DFT results

formula; symmetry; theory; result
La21Mn8C12Sb7; Fm-3m; r²SCAN; "imaginary part of the dielectric constant due to interband transitions at 0.5 eV 21; imaginary part of the dielectric constant due to interband transitions at 0.75 eV 22; imaginary part of the dielectric constant due to interband transitions at 1 eV 22; imaginary part of the dielectric constant due to interband transitions at 1.25 eV 21; imaginary part of the dielectric constant due to interband transitions at 1.5 eV 13; imaginary part of the dielectric constant due to interband transitions at 2 eV 11"
Cu11 Sb3; Amm2; r²SCAN; "imaginary part of the dielectric constant due to interband transitions at 0.5 eV 100; imaginary part of the dielectric constant due to interband transitions at 0.75 eV 64; imaginary part of the dielectric constant due to interband transitions at 1 eV 37; imaginary part of the dielectric constant due to interband transitions at 1.25 eV 32; imaginary part of the dielectric constant due to interband transitions at 1.5 eV 29; imaginary part of the dielectric constant due to interband transitions at 2 eV 25"
In4 Li5; P-3m1; r²SCAN; "imaginary part of the dielectric constant due to interband transitions at 0.5 eV 23; imaginary part of the dielectric constant due to interband transitions at 0.75 eV 9.0; imaginary part of the dielectric constant due to interband transitions at 1 eV 9.0; imaginary part of the dielectric constant due to interband transitions at 1.25 eV 20; imaginary part of the dielectric constant due to interband transitions at 1.5 eV 17; imaginary part of the dielectric constant due to interband transitions at 2 eV 27"
As2 Sc3 Se1; Immm; r²SCAN; "imaginary part of the dielectric constant due to interband transitions at 3 eV 11; imaginary part of the dielectric constant due to interband transitions at 5 eV 8.8"